Computed values

[HSEsol] monoclinic GeNiOsSi₃Y₂ (#6) (remark: doubtful: it includes the strain energy of another functional's geometry): Y₂OsNiGe₄–Y₂OsNiSi₄ mixing energy (Amm2 endmembers as reference) = -33.06 meV per atom